Calculated properties

ZrSiO4 (110) [I41/amd] covered by Ta3N5 (110) [Cmcm] by r²SCAN+rVV10 → work of separation 1.13 J/m², shortest distance across 2.08 Å, interface dipole -0.133 eV
Pmc21 AlInN2(110) [wurtzite (10-10)] on I-4 ZnGa2S4(100), fit 2 by r²SCAN+rVV10 → work of separation 0.398 J/m², shortest distance across 1.96 Å, interface dipole -0.366 eV
VRh3 (110) [Pm-3m] covered by Pt2B (0001) [P63/mmc] by r²SCAN+rVV10 → work of separation 3.72 J/m², shortest distance across 2.48 Å, contact potential 1.08 eV
Ru (0001) [P63/mmc] covered by Bi2Ru2O7 (111) [Fd-3m] by r²SCAN+rVV10 → work of separation 2.67 J/m², shortest distance across 2.02 Å, contact potential -1.37 eV
Nb (110) [Im-3m] covered by CoSi2 (111) [Fm-3m] by r²SCAN+rVV10 → work of separation 4.12 J/m², shortest distance across 2.46 Å, contact potential 0.531 eV
Bi2O2Se (103) [I4/mmm] covered by Al (100) [Fm-3m], coincidence cell 2 by r²SCAN+rVV10 (remark: this method failed a lab check: work of separation) → work of separation 1.24 J/m²
InP (110) [F-43m] covered by CsGeI3 (11-20) [R3m] by r²SCAN+rVV10 → work of separation 0.294 J/m², shortest distance across 3.09 Å, interface dipole -0.646 eV
I-42m Cu2ZnGeS4(001) on I4/mmm Ba4Sb2O(001) by r²SCAN+rVV10 → work of separation 1.16 J/m², shortest distance across 2.48 Å, interface dipole 0.402 eV
NdPdBi (110) [F-43m] covered by ThRh3 (110) [Pm-3m] by r²SCAN+rVV10 (remark: this method failed a lab check: work of separation) → work of separation 2.89 J/m²
Si2N2O (110) [Cmc21] covered by Cu (100) [Fm-3m] by r²SCAN+rVV10 (remark: this method failed a lab check: work of separation) → work of separation 1.93 J/m²
SrO (100) [Fm-3m] covered by AuZn (100) [Pm-3m] by r²SCAN+rVV10 (remark: this method failed a lab check: work of separation) → work of separation 1.23 J/m²
Pm-3m Ni3Ge(110) on Fm-3m Cu(110), fit 3 by r²SCAN+rVV10 → work of separation 4.78 J/m², shortest distance across 2.47 Å, contact potential -0.272 eV
R3m MoS2(0001) on P63/mmc SrCuAs(0001) by r²SCAN+rVV10 → work of separation 0.844 J/m², shortest distance across 2.94 Å, interface dipole 2.57 eV
CuI (110) [F-43m] covered by IrAs3 (110) [Im-3] by r²SCAN+rVV10 → work of separation 1.03 J/m², shortest distance across 2.31 Å, interface dipole -0.391 eV
ZnAl2Te4 (100) [I-4] covered by GaSb (100) [F-43m] by r²SCAN+rVV10 → work of separation 1.05 J/m², shortest distance across 2.55 Å, interface dipole -0.631 eV
ScPd3 (111) [Pm-3m] covered by Hf3Si2 (110) [P4/mbm] by r²SCAN+rVV10 → work of separation 4.03 J/m², shortest distance across 2.28 Å, contact potential -0.0371 eV
ScAuSn (110) [F-43m] covered by HfS3 (001) [P21/m] by r²SCAN+rVV10 → work of separation 1.16 J/m², shortest distance across 2.38 Å, interface dipole 0.600 eV
Pm-3m Pd3Sn(110) on Pm-3m Po(100), fit 2 by r²SCAN+rVV10 → work of separation 2.26 J/m², shortest distance across 2.74 Å, contact potential -0.225 eV
BaTiO3 (210) [P4mm] covered by RbSmS2 (10-14) [R-3m] by r²SCAN+rVV10 → work of separation 1.32 J/m², shortest distance across 2.35 Å, interface dipole -0.200 eV
Hf5Ge3 (10-10) [P63/mcm] covered by Hf3AlN (010) [Cmcm], coincidence cell 2 by r²SCAN+rVV10 → work of separation 4.13 J/m², shortest distance across 2.83 Å, contact potential 0.527 eV
MgTiO3 (01-12) [R-3] covered by SeO2 (100) [P42/mbc] by r²SCAN+rVV10 → work of separation 0.585 J/m², shortest distance across 1.79 Å, interface dipole 1.52 eV
VN (100) [Fm-3m] covered by TiIr3 (100) [Pm-3m] by r²SCAN+rVV10 → work of separation 3.34 J/m², shortest distance across 2.07 Å, contact potential 1.30 eV
Pt2Si3 (0001) [P63/mmc] covered by Ti (0001) [P63/mmc], coincidence cell 2 by r²SCAN+rVV10 → work of separation 3.93 J/m², shortest distance across 2.40 Å, contact potential 0.305 eV
Fm-3m ZrO2(111) on Fm-3m Cs2SnCl6(111) by r²SCAN+rVV10 → work of separation 0.382 J/m², shortest distance across 3.08 Å, interface dipole 0.879 eV